* ScHfSbO6 (P312): PBEsol θ_D^el 505.1 K